Simulation summary

Formula & Space group & System & Theory & Remark & Result \\
\hline
Pd$_5$Al$_3$ & Pbam & - & HISS & - & near-Fermi-level density of states (DOS, window half-width ≈ 0.4 eV) 0.247 states/eV per atom \\
CaMgY$_2$ & P4mm & - & r²SCAN+SOC & - & near-Fermi-level density of states (DOS, window half-width ≈ 0.4 eV) 1.285 states/eV per atom \\
Sc2Al & P63/mmc & In substituting for Al, 8.33% In & DFT (PBEsol) & - & near-Fermi-level density of states (DOS, window half-width ≈ 0.4 eV) 1.119 states/eV per atom \\
SrPd2SnAs & Cmme & Si substituting for As, 1 in 6 & DFT (PBEsol) & - & near-Fermi-level density of states (DOS, window half-width ≈ 0.4 eV) 0.492 states/eV per atom \\
CrAg$_8$ & I4/mmm & neutral vacant silver site (next to 11 Ag and 1 Cr), 27-atom cell & DFT (r2SCAN) & - & near-Fermi-level density of states (DOS, window half-width ≈ 0.4 eV) 0.283 states/eV per atom; total spin magnetic moment of the cell 13.69 Bohr magnetons; highest spin magnetic moment among all atomic sites 4.159 Bohr magnetons \\
PtSeTe & P3m1 & neutral platinum self-interstitial, 45-atom cell & mBEEF & - & near-Fermi-level density of states (DOS, window half-width ≈ 0.4 eV) 0.370 states/eV per atom \\
Mg$_5$ZnIn$_2$ & C2/m & neutral antisite zinc on the indium sublattice, 32-atom cell & MS-PBEl & - & near-Fermi-level density of states (DOS, window half-width ≈ 0.4 eV) 0.377 states/eV per atom \\
Sc$_5$CCl$_8$ & C2/m & iodine on the chlorine site (site 2 of 4), 1 in 16 & DFT (LDA) & - & near-Fermi-level density of states (DOS, window half-width ≈ 0.4 eV) 0.379 states/eV per atom \\
Ba$_{15}$YAu$_4$Ga$_4$ & I4mm & - & DFT (r2SCAN) & - & near-Fermi-level density of states (DOS, window half-width ≈ 0.4 eV) 0.902 states/eV per atom \\
CaSc$_2$Zn$_9$ & C2/m & neutral antisite zinc on the scandium sublattice, 36-atom cell & vdW-DF2 & - & near-Fermi-level density of states (DOS, window half-width ≈ 0.4 eV) 0.542 states/eV per atom \\
delafossite PdCoO2 & R-3m & - & DFT (r2SCAN) & - & near-Fermi-level density of states (DOS, window half-width ≈ 0.4 eV) 0.189 states/eV per atom \\
A15 V3Au & Pm-3n & Al substituting for Au, 1 in 8 & MS1 & - & near-Fermi-level density of states (DOS, window half-width ≈ 0.4 eV) 1.154 states/eV per atom \\
Ca$_2$RuPt$_3$Si$_4$ & P$\bar{4}$m2 & - & optB88-vdW & - & near-Fermi-level density of states (DOS, window half-width ≈ 0.4 eV) 0.393 states/eV per atom \\
Sr2Pd4ZnSi3 & P-4m2 & Bi substituting for Si (4-fold site), 1 in 12 & rev-vdW-DF2 & - & near-Fermi-level density of states (DOS, window half-width ≈ 0.4 eV) 0.498 states/eV per atom \\
HfNi$_6$Ga$_6$ & C2/m & germanium on the gallium site (site 3 of 3), 1 in 12 & DFT (r2SCAN) & - & near-Fermi-level density of states (DOS, window half-width ≈ 0.4 eV) 0.577 states/eV per atom \\
InAg & Pmma & - & HSE03 & - & near-Fermi-level density of states (DOS, window half-width ≈ 0.4 eV) 0.262 states/eV per atom; ΔE$_{mix}$ vs. P63/mmc Ag and P63/mmc In -30.05 meV/atom \\
AlB2-type YB$_2$ & - & - & r²SCAN+rVV10 & - & near-Fermi-level density of states (DOS, window half-width ≈ 0.4 eV) 0.293 states/eV per atom \\
Ru$_2$Rh$_3$CoAl$_6$ & I4/mmm & - & HSE12s & doubtful & near-Fermi-level density of states (DOS, window half-width ≈ 0.4 eV) 0.187 states/eV per atom \\
C15 TiCo$_2$ & - & gallium on the cobalt site, 6.25% Ga & HSE03 & - & near-Fermi-level density of states (DOS, window half-width ≈ 0.4 eV) 0.949 states/eV per atom \\
Sr$_5$Pd$_2$Sn & Fmmm & neutral tin self-interstitial, 32-atom cell & DFT (r2SCAN) & doubtful: a label or description may not fit the structure that was computed & near-Fermi-level density of states (DOS, window half-width ≈ 0.4 eV) 0.507 states/eV per atom \\
SrHfP2 & R3m & neutral Li interstitial, 28-atom cell & DFT (r2SCAN) & - & near-Fermi-level density of states (DOS, window half-width ≈ 0.4 eV) 0.178 states/eV per atom \\
CaPbCu$_2$As$_2$F$_2$ & Imma & - & DFT (LDA) & - & near-Fermi-level density of states (DOS, window half-width ≈ 0.4 eV) 0.379 states/eV per atom \\
Ti$_5$Nb$_2$C$_6$N & P1 & neutral vacant titanium site (site 5 of 5), 28-atom cell & mBEEF & - & near-Fermi-level density of states (DOS, window half-width ≈ 0.4 eV) 0.222 states/eV per atom \\
Hf$_2$TiN$_3$ & P2$_1$/m & zirconium on the hafnium site (site 1 of 2), 12.5% Zr & optB88-vdW & - & near-Fermi-level density of states (DOS, window half-width ≈ 0.4 eV) 0.365 states/eV per atom \\
HfPd$_3$ & Pm$\bar{3}$m & zirconium on the hafnium site, 1 in 8 & DFT (LDA) & doubtful: the average over energy may be far from the value at the Fermi level itself, and can even change the other way & near-Fermi-level density of states (DOS, window half-width ≈ 0.4 eV) 0.650 states/eV per atom \\
Pt$_5$S$_4$Se$_5$Te & P3m1 & neutral antisite sulfur on the platinum sublattice (site 4 of 5), 45-atom cell & rVV10 & - & near-Fermi-level density of states (DOS, window half-width ≈ 0.4 eV) 0.316 states/eV per atom \\
Mn$_{23}$C$_6$ & Fm$\bar{3}$m & silicon on the carbon site, 1 in 6 & DFT (PBEsol) & doubtful & near-Fermi-level density of states (DOS, window half-width ≈ 0.4 eV) 1.142 states/eV per atom; spin polarization near the Fermi level 4.28 %; total spin magnetic moment of the cell 8.122 Bohr magnetons; highest spin magnetic moment among all atomic sites 1.755 Bohr magnetons \\
stannite Cu$_2$MnGeSe$_4$ & - & silver on the copper site, 1 in 8 & v2-sregTM & - & near-Fermi-level density of states (DOS, window half-width ≈ 0.4 eV) 0.169 states/eV per atom; spin polarization near the Fermi level 16.04 %; total spin magnetic moment of the cell 19.66 Bohr magnetons; highest spin magnetic moment among all atomic sites 4.148 Bohr magnetons \\
SrY$_2$Ag$_2$Al$_7$ & C2/m & neutral strontium self-interstitial, 36-atom cell & DFT (r2SCAN) & - & near-Fermi-level density of states (DOS, window half-width ≈ 0.4 eV) 0.327 states/eV per atom \\
VCo$_2$Pt & P4/mmm & - & DFT (r2SCAN) & doubtful & near-Fermi-level density of states (DOS, window half-width ≈ 0.4 eV) 0.699 states/eV per atom; spin polarization near the Fermi level -77.55 %; highest spin magnetic moment among all atomic sites 1.687 Bohr magnetons \\
La$_6$Rh$_2$CoPt & R3 & neutral vacant rhodium site (next to 1 Co and 6 La), 30-atom cell & DFT (PBEsol) & - & near-Fermi-level density of states (DOS, window half-width ≈ 0.4 eV) 0.823 states/eV per atom \\
TiPd$_2$Zn$_3$ & P4mm & neutral antisite zinc on the palladium sublattice (next to 4 Pd, 4 Ti and 6 Zn), 24-atom cell & hybrid DFT (HSE06) & - & near-Fermi-level density of states (DOS, window half-width ≈ 0.4 eV) 0.346 states/eV per atom; spin polarization near the Fermi level 7.97 %; total spin magnetic moment of the cell 3.425 Bohr magnetons; highest spin magnetic moment among all atomic sites 0.722 Bohr magnetons \\